At the r2SCAN, averaged at 300 K level, CaBe2N2 [I4/mcm] shows a mean hole mass of 2.45 mₑ.